With PBEsol, we obtain for cesium diuranate (space group C2/m, no. 12) an a-axis length of 14.49 angstrom, a unit-cell parameter b of 4.298 angstrom, a lattice parameter c of 7.502 angstrom and a lattice parameter β (conventional cell) of 113.3 °.

With LDA, we obtain for Bi substituting for Te (site 4 of 4) in HfSnTe4 (space group Cmc21) (1 in 24) (remark: doubtful: it includes the strain energy of another functional's geometry) a substitution energy of 0.65 eV.

With vdW-DF2, we obtain for ZnAl₂SeTe₃ (space group P1, no. 1) a formation enthalpy of -0.69 eV atom⁻¹.

Experimentally, undoped ZnAs2 (P21/c) has a band gap of 0.9 eV (298 K). With HSE06, we obtain for Cl on the As site (Cl_As) (site 3 of 4) in monoclinic zinc diarsenide (sublattice concentration 1/16) a calculated largest energy gap near the Fermi level of 1.025 eV and a calculated E_gap (HOMO-LUMO) of 1.025 eV.

With r2SCAN, we obtain for Sn substituting for Al in PdAl (space group P213) (1 in 16) a mean density of states in a window of roughly ±0.4 eV centred on E_F of 0.214 states/eV per atom.

With r2SCAN, we obtain for a VCrFe₂(110) slab (space group F4̄3m, no. 216) (film 6.0 angstroms in thickness) (remark: doubtful: it includes the strain energy of another functional's geometry) a γ_surf of 2.80 J/m2.

With r²SCAN+rVV10, we obtain for an IrRhNi₂Al₄(112̄0) slab (space group R3̄m, no. 166) (film 8.3 angstroms in thickness) a calculated band-gap energy of 0.00 eV.

Calculations on NiPd₂Si₄ (space group C2/m, no. 12) with r²SCAN-L yield a mean density of states in a window of roughly ±0.4 eV centred on E_F of 0.317 states/eV per atom.

Calculations on neutral interstitial Sr (Srᵢ) in SrRu₂GeAs (space group I4mm, no. 107) (simulation box of 25 atoms) with r2SCAN yield a maximum displacement of a host atom from its unrelaxed position of 0.633 angstrom.

With HSE06, we obtain for a neutral Ni vacancy defect (v_Ni) (site 1 of 3) in RhNi₃Ge₄ (space group Pm, no. 6) (32-atom supercell, elemental reference states) (remark: doubtful: it includes the strain energy of another functional's geometry) an E_f of 1.67 eV.

Calculations on a neutral O vacancy defect (v_O) (site 1 of 2) in LuSi₂NbO₈ (space group I4̄, no. 82) (60-atom supercell, elemental reference states) with PBEsol yield an E_f of 5.46 eV.

Calculations on Ru on the Y site (Ru_Y) in yttrium hexaboride (space group Pm3̄m, no. 221) (sublattice concentration 1/8) with optB88-vdW yield a mean density of states in a window of roughly ±0.4 eV centred on E_F of 0.122 states/eV per atom.

Calculations on the (010) surface of Y3GaSe2 (space group Immm) (5.7 Å film) with r²SCAN+rVV10 (remark: doubtful: it includes the strain energy of another functional's geometry) yield a γ_surf of 0.88 J/m2.

With r2SCAN, we obtain for the (110) surface of SrAg3Ga2 (space group C2/m) (8.2 Å film) a mean nearest-neighbour (NN) spacing of 2.693 angstrom, a film thickness measured between the outermost atomic centers of 7.709 angstrom and a minimum nearest-neighbour distance of 2.488 angstrom.

Calculations on an Y₄RuPt₃(110) slab (space group P4/mmm, no. 123) (film 9.7 angstroms in thickness) with HSE06 yield a workfunction of 3.35 eV.

With LDA, we obtain for an YRhAu₂(100) slab (space group I4̄m2, no. 119) (film 6.2 angstroms in thickness) a mean density of states in a window of roughly ±0.2 eV centred on E_F of 0.619 states/eV per atom.

Calculations on a neutral Zn vacancy defect (v_Zn) (next to 3 S and 1 Se) in Cd₂Zn₃S₂Se₃ (space group Cm, no. 8) (30-atom supercell, elemental reference states) with MACE-MPA-0 (machine-learned potential) yield an E_f of 2.79 eV.

Calculations on Nb₅Fe (space group Cmmm, no. 65) with PBEsol yield an a-axis length of 4.545 angstrom, a unit-cell parameter b of 13.39 angstrom, a lattice parameter c of 3.196 angstrom, a D_calc of 8.886 g/cc, a mean nearest-neighbour (NN) spacing of 2.690 angstrom and a minimum nearest-neighbour distance of 2.659 angstrom.

Calculations on BaMnAs₂O₈ (space group C2/m, no. 12) with MGGAC (remark: not the ground state; doubtful) yield an electron effective mass m* of 1.87 m₀.

With r2SCAN, we obtain for the (001) surface of Cr2Rh5 (space group C2/c) (13.5 Å film) (remark: doubtful) a mean density of states in a window of roughly ±0.2 eV centred on E_F of 1.063 states/eV per atom, a spin polarization near E_F of 34.75 % and a highest spin moment of any atom of 3.430 Bohr magnetons.

Calculations on a neutral Ir interstitial in HfIrGe (space group Pnma) (24-atom cell) with HSE06 yield a mean density of states in a window of roughly ±0.4 eV centred on E_F of 0.282 states/eV per atom.

With r2SCAN, we obtain for As substituting for Se (site 1 of 3) in Cd2Hg4S3Se3 (space group Cm) (16.7% As) an a-axis length of 18.75 angstrom, a unit-cell parameter b of 4.213 angstrom, a lattice parameter c of 8.544 angstrom, a ⟨d_NN⟩ (dopant site, 4-fold coordination) of 2.560 angstrom and a relative change in mean atomic volume of -0.477 %.

With r2SCAN, we obtain for a neutral O vacancy defect (v_O) (site 2 of 3) in potassium tantalate (space group Cmmm, no. 65) (simulation box of 40 atoms) (remark: doubtful: the moment doesn't fit the electron count, so bands are partly filled on this k-mesh) a net magnetic moment of the simulation cell (spin only) of 1.25 Bohr magnetons and a highest spin moment of any atom of 0.079 Bohr magnetons.

With HSEsol, we obtain for a neutral Al-on-Cu antisite in V2CuAl (space group P4/mmm) (32-atom cell) a mean density of states in a window of roughly ±0.4 eV centred on E_F of 0.539 states/eV per atom.

Calculations on a film with its surfaces parallel to the (001) planes of Pd₄Au₅ (~12 Å slab cut parallel to {100} of the cubic parent structure, with Ag occupying the outermost Au sites) with r2SCAN yield a mean density of states in a window of roughly ±0.2 eV centred on E_F of 0.589 states/eV per atom.

Calculations on an ultrathin sheet of Zr₃S₂Se₄ with PBEsol yield an E_vac − E_CBM of 5.24 eV.

Calculations on a film with its surfaces parallel to the (100) planes of HfVGa (around 9 Å in thickness, indices relative to the ordered structure's axes, outermost Ga exchanged for In) with PBEsol yield a mean nearest-neighbour (NN) spacing of 2.596 angstrom, a vertical distance between the top and bottom atoms of 8.429 angstrom and a distance from a substituted site to the nearest host atom in the film of 2.776 angstrom.

With r²SCAN+SOC, we obtain for Nb₅In₂ (space group C2/m, no. 12) a volume of 19.0 Å³/atom.

Calculations on Pt on the Al site (Pt_Al) in B2 IrAl (sublattice concentration 1/16) with r2SCAN yield an a-axis length of 3.003 angstrom, a ⟨d_NN⟩ (dopant site, 8-fold coordination) of 2.672 angstrom and a relative change in mean atomic volume of 1.014 %.

With PET-OMat-S (machine-learned potential), we obtain for Zr₂Co₂Sn (space group P4/mbm, no. 127) a compression modulus of 132 GPa.

With r2SCAN, we obtain for a neutral Sb-on-Ni antisite in Ni3Sb (space group Pm-3n) (32-atom cell) a mean density of states in a window of roughly ±0.4 eV centred on E_F of 0.779 states/eV per atom.

With r2SCAN, we obtain for Sc on the Ba site (Sc_Ba) in BaTaSe₃ (space group P6₃/mmc, no. 194) (sublattice concentration 1/6) a ⟨d_NN⟩ (dopant site, 12-fold coordination) of 3.449 angstrom and a relative change in mean atomic volume of 4.358 %.